DFT results

Sr₃MgNb₂O₉ (space group P3̄m1), uniaxial strain ∥ [112̄0]: +0.5% by WC (remark: doubtful: it includes the strain energy of another functional's geometry) → energy relative to the unstrained structure 0.928 meV per atom